First-principles data

Calculations on TlGaF6 in No. 148 with RPA@r2SCAN yield a heat of formation of -2.32 eV atom⁻¹.
With r2SCAN+D3(BJ), we obtain for Au2GeO3 in No. 11 (remark: doubtful: it includes the strain energy of another functional's geometry) a heat of formation of -0.71 eV atom⁻¹.
Calculations on CrAu2 in No. 139 with PBEsol yield a heat of formation of 0.12 eV atom⁻¹.
Calculations on Sc2RuNi in No. 123 with HSE06 yield a heat of formation of -0.70 eV atom⁻¹.
With LDA, we obtain for YOs2GeP in No. 107 (remark: doubtful: it includes the strain energy of another functional's geometry) a heat of formation of -0.68 eV atom⁻¹.
With LDA, we obtain for ZrPtSnSe6 in No. 156 (remark: doubtful: it includes the strain energy of another functional's geometry) a heat of formation of -0.68 eV atom⁻¹.
With r2SCAN+rVV10, we obtain for CrRu2Rh6 in No. 12 (remark: doubtful: it includes the strain energy of another functional's geometry) a heat of formation of 0.01 eV atom⁻¹.
Calculations on ordered GeS0.5Se1.5 in No. 2 with r2SCAN+D3(BJ) yield a heat of formation of -0.20 eV atom⁻¹.
Calculations on ZnIrF6 in No. 148 with PBEsol yield a heat of formation of -1.75 eV atom⁻¹.
Calculations on Sc5As4S in I4/mmm with HSE06 yield a heat of formation of -1.71 eV atom⁻¹.
Calculations on IrSn2 in No. 225 with r2SCAN yield a heat of formation of -0.30 eV atom⁻¹.
Calculations on TiVSi in No. 129 with r2SCAN yield a heat of formation of -0.72 eV atom⁻¹.